Formula  System  Method  Remark  Largest displacement of O from its ideal site [Å]
TiO$_{2}$:Gd,Ta (rutile, 1 Gd_Ti + 1 Ta_Ti in 16 f.u.)  lowest-energy arrangement identified, zero stress, space group Cm (No. 8)  r²SCAN+rVV10  not checked against measurements; the rutile cell can't hold a distortion that may lower it  0.41
perovskite SrHfO$_{3}$ with 2 substitutional In_Hf and 1 V_O in 8 formula units  lowest-energy configuration found, zero stress, space group Pm  r²SCAN+rVV10  not checked against measurements  0.59
Ruddlesden-Popper Sr5Ti4O13 with 2 Pb for Sr in 2 formula units  lowest arrangement found, stress-free, space group P-1  r²SCAN+rVV10  not checked against measurements  0.37
indium- and tungsten-doped TiO$_{2}$ anatase (2 In and 1 W in place of titanium in 16 formula units)  space group C2, fully optimized lattice, most stable atomic arrangement found  r²SCAN+rVV10  not checked against measurements  0.17
perovskite CaTiO$_{3}$:Pb (6 Pb_Ca per 8 f.u.)  one quasi-random cell, stress-free, space group Pmm2  r²SCAN+rVV10  not checked against measurements; functionals give different forms of the perovskite cell  0.28
rock-salt MgO with 2 Ga for Mg and 2 Li for Mg in 16 formula units  lowest arrangement found, stress-free, space group P4/mmm  r²SCAN+rVV10  not checked against measurements  0.11
yttrium- and molybdenum-doped TiO$_{2}$ anatase (2 Y and 1 Mo in place of titanium in 16 formula units)  space group P1, fully optimized lattice, most stable atomic arrangement found  r²SCAN+rVV10  not checked against measurements  0.70